Calculated properties

| Crystal | Space group | Case | Method | Remark | Result |
|---|---|---|---|---|---|
| the gas-phase protolysis WOF3I + HI → WOF2I2 + HF | - | - | ωB97X-D3(BJ) | - | ΔS_rxn at 298 K and 1 bar -11.2 J/(mol K); ΣZPE(products) − ΣZPE(reactants) 5.7 kJ/mol |
| transfer of CH₃ from adsorbed Pt(CH₃) to the Pt(111) surface, leaving a Pt adatom | - | - | harmonic transition-state theory on RPBE//rev-vdW-DF2 | the barrier may be far too high, as the top wasn't joined to the reactant; no saddle, as the path falls straight to the products | base-10 logarithm of the forward reaction rate constant in s⁻¹ at 200 °C 3.3; base-10 logarithm of the forward reaction rate constant in s⁻¹ at 300 °C 4.8; base-10 logarithm of the forward reaction rate constant in s⁻¹ at 400 °C 5.9; log10 of the reverse rate constant in s⁻¹ at 300 °C, per site at unit coverages 8.5 |
| rutile tin(IV) oxide | - | Ca at the Sn position, charge -1, spin 1/2, about Cs symmetry, nucleus: Sn with 6 O at 2.06 to 2.08 Å, 3.58 Å from the atom with the most spin | DD-PBE0 on HSE06 geometries | - | ∫(ρ↑ − ρ↓) dV over the atom's Voronoi cell 0.000 electrons |
| interstitial O near the Si(001)/HfO₂ interface | - | 0.6 Å into the Si from interface 1, the upper (001) face of Si against HfO2, bonded to 2 Si at charge 0, bonded to 1 Hf + 1 Si at charge -2, Fermi level at the VBM of Si, against O2 molecules | HISS | one site in one model; its depth differs with its charge; not checked against measurements | formation energy of the defect with charge q = -2 0.43 eV |
| HO₂⁻ oxidation of the silicon–hydrogen bond of SiH(OH)₂-H in aqueous medium | - | reactants plus 3 explicit H2O, etchant conc. 1 M, multistep oxidative route | LC-ωPBE-D3(BJ)/SMD//B3LYP-D4 | this method missed its lab check | Gibbs free energy of association of the separated reactants into the reactant complex at 25 °C -10.5 kJ/mol; relative Gibbs energy of TS1 (Si-O formation, 25 °C, separated reactants taken as zero) 27.1 kJ/mol; free energy ΔG of the reaction intermediate referenced to infinitely separated reactants (adduct, 25 °C) 4.9 kJ/mol; G(TS2) − G(separated reactants) for H–O bond making, Si–H and O–O bond breaking and H transfer at 25 °C 76.3 kJ/mol; G(product complex) − G(separated reactants) at 25 °C -448.4 kJ/mol |
| ZnTe | F-43m | In on Zn's site, charge +1, no free-carrier scattering, 1e20 defects/cm³ | PBEsol (partly with r2SCAN force constants) + T-matrix and Boltzmann transport | the same calculation in r2SCAN missed its lab check on dopants that give free carriers; the defect's scattering is probably a little low; the change in the bonds probably reaches beyond the atoms calculated | κ_lat at 300 K with the defect modeled as a pure force-constant perturbation 20.1 W m-1 K-1 |
| reaction SiH3CH3* → CH3* + SiH3* on Si-terminated NbSi2(10-12) precovered with 7.8 CH3 per nm² | - | slab area 1.53 × 10⁻¹⁴ cm² per cell | optB88-vdW//rev-vdW-DF2 | the same calculation in rev-vdW-DF2 missed its lab check on clean surfaces' barriers; the barrier may be far too high, as the path may not begin at the reactant's lowest pose; the surface itself rearranges; the layer rearranges into a higher form than its reference, and a lower one may exist; may include a further rebuilding of the surface; only an estimate, as no saddle converged | saddle-point energy with respect to the gaseous reactant 1.44 eV |
| bare Ir(111) | - | ordered monolayer of the amine C18H39N (R-NH2 → RNH2*, R = octadecyl), 5.24 molecules per nm², 1 per cell | rev-vdW-DF2 | this kind of calculation missed its lab check; such tilts were far too large | chain tilt angle from the surface normal 4 ° |
| reaction Ti(N(CH3)2)2Cl2* → Ti(CH3NCH2)(N(CH3)2)Cl2* + H* on Si-terminated C54-TiSi2(111) precovered with 8.8 Cl per nm² | - | slab area 1.36 × 10⁻¹⁴ cm² per cell | rev-vdW-DF2 | this method missed its lab check on clean surfaces' barriers; the barrier may be too high, as the path starts above the reactants' lowest state; the surface itself rearranges; counts from the reactant's rearranged layer; the top may be too high, as its layer is in a higher form than the reactant's; the search may have missed a lower arrangement of the layer; may include a further rebuilding of the surface; it binds differently on the clean surface | ΔΔE_TS (covered − clean, each vs. gas phase) 1.42 eV |
| H loss from Si₃H₈* to give SiH₃SiHSiH₃* and H* on the Si-terminated (112) facet of tetragonal-phase MoSi₂ already carrying 8.1 Cl adatoms per nm² | - | slab area 1.24 × 10⁻¹⁴ cm² per cell | harmonic transition-state theory on optB88-vdW//rev-vdW-DF2 | the same calculation in rev-vdW-DF2 missed its lab check on clean surfaces' barriers; the surface itself rearranges; the layer has a lower arrangement that the search missed; the layer rearranges into a higher form than its reference, and a lower one may exist; may include a further rebuilding of the surface | base-10 logarithm of the forward reaction rate constant in s⁻¹ at 200 °C -8.9; base-10 logarithm of the forward reaction rate constant in s⁻¹ at 300 °C -5.3; base-10 logarithm of the forward reaction rate constant in s⁻¹ at 400 °C -2.7 |
| Ti at the coincidence interface of Ir(111) with Ti(0001) | - | A = 1.02 nm² per solute, coincidence lattice of 16:13 surface meshes, azimuthal rotation 13.9°, Ti strained by 2.7% and 2.7% | GGA-PBEsol | the same calculation in r2SCAN missed its lab check; an idealized interface, with no sites tried inside the Ti; the interface's composition is only metastable; the conductor would break within itself first | Rice-Wang ΔW_sep per solute, solute retained on the cleaved Ti surface (< 0 embrittling) 3.43 eV |
| amorphous oxide of In and Ga in the atomic ratio 1:2 | - | O atom (bonded to 2 In and 1 Ga; 3.36 Å from the defect) at an O vacancy (charge 0; the missing O was bonded to 3 In and 1 Ga; nearest metals In at 1.7 Å, Ga at 2.1 Å, In at 2.3 Å, In at 2.4 Å and Ga at 3.0 Å) | r²SCAN | not checked against measurements; a learned potential made the glass; with the core hole its sign may differ | initial-state contribution to the O 1s binding energy shift from the average over O atoms in the defect-free film 0.19 eV; defect-induced initial-state shift in the O 1s binding energy of the same atom 0.14 eV |
| amorphous phase of In-Ga-Zn-O with 5:1:6 cation stoichiometry | - | Zn atom (bonded to 4 O; 3.92 Å from the defect) at an O vacancy holding one H (charge -1; as H on metal; the missing O was bonded to 3 In and 1 Zn; nearest metals Zn at 1.7 Å, In at 1.9 Å, In at 2.7 Å, Zn at 3.1 Å and In at 3.2 Å) | LAK on r2SCAN geometries | such values missed their lab check; a learned potential made the glass; metals trap two of the electrons, and in HSE06 such forms are almost never as stable as charge +1; the sign means little, as η is near 1 | nuclear quadrupole coupling constant C_Q of ⁶⁷Zn -12.7 MHz |
| gaseous W(CO)5(PMe3) | - | name: pentacarbonyl(trimethylphosphine)tungsten | B2GP-PLYP-D3(BJ)//ωB97X-D3(BJ) | not checked against measurements; more diffuse functions might bind the anion more | adiabatic electron affinity E_ea 0.08 eV; vertical electron detachment energy of the anion 0.08 eV |
| V_O with NH added near the interface of o-HfO₂(100) on a-SiO₂ | - | in o-HfO₂, 0.7 Å away from interface 1 | HSE | one site in one model; the passivant doesn't stay bonded at the defect; its depth differs with its charge | net spin moment of the cell at charge +2 0.00 μB |
| diamond-cubic Ge | Fd-3m | Cu on Ge's site | DD-RSH-CAM | - | nearest-neighbour Cu–Ge distance, charge state 0 2.33 angstrom; Δr(Cu) from the lattice site, q = 0 0.03 angstrom |
| carbon-doped InP (F-43m) with a dopant concentration of 3.1×10²⁰ atoms/cm³ (1.56% of the indium replaced) | - | neutral dopants repeated periodically, r2SCAN-rVV10 lattice constants of the undoped host, site symmetry 3m, SOC neglected | LAK on r2SCAN geometries | not checked against measurements; another form is close in energy, and other methods may prefer it | calculated centre of gravity of the minority-spin impurity band in the band gap above the top of the valence band 1.39 eV; calculated bottom of the dopant-induced minority-spin band in the bandgap, referenced to the top of the valence band 1.27 eV; calculated upper limit of the minority-spin band of impurity gap states above the valence-band maximum (VBM) 1.44 eV; percentage occupancy of the spin-down (minority) impurity band in the gap 0.0 %; weight of the minority-spin in-gap impurity states on the C site 28 %; in-gap IB weight on the NN atoms of C (minority spin, ↓) 15 % |
| amorphous Al₂O₃ film on amorphous InGaZn₄O₇ | - | O atom (bonded to 1 O at 1.46 Å, 1 Zn at 2.02 Å and 1 In at 2.17 Å; bonded to the added O; 0.6 Å into the amorphous InGaZn4O7 from the interface) at interstitial O (charge 0; 0.3 Å into the amorphous Al2O3 from the interface) in a stack | HSE | one small model of the interface | IAO partial charge on O in the ground state -0.55 e |
| wurtzite aluminium nitride | - | complex formed by Ca at the Al position and H in an interstitial position, lowest-energy structure taken separately for each charge | DD-r2SCAN | not checked against measurements | defect relaxation volume for q = 0 13.7 Å3; dE_f/dε for biaxial strain in the (001) plane, tension positive, q = 0 -324 meV/%; formation energy change per unit tensile strain under [100] uniaxial stress, defect charge 0 -115 meV/% |
| gas-phase formation of BBr(CH₃)₂ and Al(CH₃)₂Br from BBr₂CH₃ and Al(CH₃)₃ via ligand exchange | - | - | CCSD(T)//ωB97X-D3(BJ) | not checked against measurements | ΔH of reaction at 298 K -106.8 kJ/mol |
| hydroxyl-terminated monoclinic-phase ZrO₂(001) carrying 7.5 bridging OH groups per nm², after 7.5 OH groups per nm² were each replaced by one F | - | reaction OH(surface) + HF(g) → F(surface) + H2O(g), periodic surface cell, 1.07 nm² in area | r2SCAN+rVV10 | not checked against measurements | average reaction energy from zero to this coverage -0.41 eV; mean energy of reaction for raising the coverage from 5.6 per nm² to this value -0.37 eV |
| SiOₓ glass (x = 1.5, simulated as Si₄₄O₆₆) | - | reaction Si-O + NH3 → Si-NH2 + H-O of one molecule with one Si-O bond, averaged over 3 representative bonds | PBE0-D3(BJ) on r2SCAN+rVV10 geometries | barely checked against measurements; the glass is a bond-switching model; probably about 0.2 eV too low, to judge by coupled cluster on molecules; at some sites it includes the molecule's move from another atom, where it may react more easily | barrier height from the molecule's lowest-energy configuration adjacent to the bond 2.35 eV |
| clean GaN(10-10) surface | - | ordered monolayer of the carboxylic acid C9H18O2 (R-COOH → RCOO* + H*, R = octyl, H* on a surface anion), molecules packed at 2.43 per nm², 2 to a cell | rev-vdW-DF2 | this kind of calculation missed its lab check; such tilts were far too large | mean tilt angle θ of the tails relative to the surface normal 70.5 ° |
| HfO₂(-111) (monoclinic, hydroxylated, terminal OH 2.3/nm², bridging OH 2.3/nm²) | - | band of the skeletal bend at C bonded to Mo and O (mixed with the skeletal bend at Mo bonded to five C and O; the 2nd highest in wavenumber of 4 such; one mode per cell) at the reacting site after the step Mo(CO)6 → Mo(CO)5* + CO, computational cell 1.3 nm² in area | r2SCAN+rVV10 | the product may have lower forms | participation of the named motion in the band 40 % |
| amorphous phase of In-Ga-Zn-O with 1:2:1 cation stoichiometry | - | O atom (bonded to 1 In and 3 Zn; 2.29 Å from the defect) at an O vacancy holding two H (charge +2; as one H on metal and a hydroxyl; the missing O was bonded to 2 Ga and 1 Zn; nearest metals Ga at 1.6 Å, Zn at 2.7 Å, Ga at 2.8 Å, Ga at 2.8 Å and Ga at 3.1 Å) | HSE06 on r2SCAN geometries | such values missed their lab check; a learned potential made the glass | NQCC C_Q for ¹⁷O -2.77 MHz |
| amorphous oxide of In and Zn in the atomic ratio 5:1 | - | O atom (bonded to 3 In at 2.02 to 2.10 Å), melt-quench model no. 4, without defects | HSE06 on r2SCAN geometries | such values missed their lab check; a learned potential made the glass | NQCC C_Q for ¹⁷O 5.21 MHz |
| V_O–2H complex near the HfO₂/Ge(001) interface | - | interface 1 (upper Ge(001) against HfO₂) + 0.4 Å into a-HfO₂ | HISS | one site in one model; includes a wider rearrangement of the stack; its rebonding leaves an atom further out short of a bond; not checked against measurements | total energy gain from adding 2 free H atoms, charge state -1 throughout 4.56 eV |
| rocksalt magnesium monoxide | - | complex formed by F at the O position and Ga at the Mg position, charge +1, spin 1/2, about C4v symmetry, nucleus: Ga with 5 O at 1.94 to 2.15 Å, part of the defect and with the most spin | HSE | this charge is never the stable one | ⁶⁹Ga quadrupolar coupling constant C_Q -23.1 MHz; electric field gradient asymmetry parameter 0.00; ∫(ρ↑ − ρ↓) dV over the atom's Voronoi cell 0.411 electrons; s-orbital spin population in the atom's PAW sphere 0.305 electrons; N_p↑ − N_p↓ in the atom's PAW sphere 0.070 electrons; d-orbital spin population in the atom's PAW sphere 0.001 electrons |
| polar orthorhombic (Pca21) HfO2 with Sc on 12.5% of the cation sites and compensating vacancies on 3.12% of the O sites | - | (001) film at 0% biaxial strain, one quasi-random Hf28Sc4O62 cell, uniform polarization reversal with oxygen crossing the cation planes, through Pbcm | r2SCAN+rVV10 | this method missed its lab check; real films switch at far lower fields | intrinsic coercive field for forward switching, from the steepest slope of the energy path 16.9 MV/cm; theoretical intrinsic coercivity from the steepest slope of the polarization-reversal path, backward 16.3 MV/cm |
| Ti(CH₃)Cl₃ + (CH₃)₃CNH₂ → Ti((CH₃)₃CNH)Cl₃ + CH₄ (protonolysis, gas phase) | - | - | r2SCAN-D4//ωB97X-D3(BJ) | the same calculation in ωB97M-V missed its lab check on transition metals' reaction enthalpies | ΔH of reaction at 298 K -126.2 kJ/mol |
| adsorbate-free (100) surface of Si₀.₅Ge₀.₅ with p(2×2)-ordered tilted dimers | - | C atom (in C2H6Ga; bonded to 3 H and Ga; one of 2 alike) of reacted GaMe3 (split into C2H6Ga (on Ge) and CH3 (on Si)), 0.82 nm⁻² coverage | r2SCAN ΔSCF on r2SCAN+rVV10 geometries | not checked against measurements; one random arrangement of the alloy; other products may be lower | C 1s binding energy shift with respect to C bound to 3 H and one Ga in gaseous trimethylgallium -0.80 eV; ground-state (initial-state) contribution to the C 1s CLS relative to C bonded to 3 H and Ga in gas-phase GaMe3 0.97 eV; screening contribution to the C 1s CLS relative to gas-phase trimethylgallium (C bonded to 3 H and Ga) -1.77 eV |
| Mo₃Si (trimolybdenum silicide) | Pm-3n | Os at the Si position | optB86b-vdW on r2SCAN geometries | not checked against measurements | Os impurity formation energy, referenced to bulk Os and bulk Si 1.74 eV |